Calculated properties

Cs₂CaMgAs₂ (P4̄m2) by HISS => calculated direct band gap 2.257 eV, VRH shear modulus G 14.21 GPa, VRH-averaged elastic modulus E 35.18 GPa, elastic stiffness c11 51.53 GPa, elastic stiffness c12 11.92 GPa, elastic stiffness c13 13.09 GPa
Ta₃Pd₂ (I4/mmm), under biaxial strain of -2% in the (001) plane by r2SCAN+SOC => mean density of states in a window of roughly ±0.2 eV centred on EF 0.634 states/eV per atom, mean biaxial stress (tension positive) -4.964 GPa
HgTe (P4₂/mnm), under biaxial strain of +1% in the (001) plane by r2SCAN+rVV10 => energy relative to the unstrained structure 1.065 meV/atom, mean biaxial stress (tension positive) 0.473 GPa
WGa₂ (R3̄m) by BEEF-vdW => E_form 0.61 eV/atom
YSc₂AlN₄ (Cmmm) by r2SCAN => calculated direct band gap 0.635 eV
VMoSSe₃ (P3m1), lattice fixed to that of NbMoSSe₃ by PBEsol+SOC => mean density of states in a window of roughly ±0.2 eV centred on EF 0.235 states/eV per atom, highest spin magnetic moment among all atomic sites 0.879 μB, maximum on-site orbital magnetic moment (absolute value) 0.000 μB
MgS₂ (Pnnm) by HISS+SOC (remark: without LO-TO splitting) => highest Γ-point phonon frequency 551 cm^-1
Al₂BAs₃ (I4̄m2), under biaxial strain of +0.75% in the (001) plane by r2SCAN => energy relative to the unstrained structure 1.040 meV/atom, mean biaxial stress (tension positive) 1.123 GPa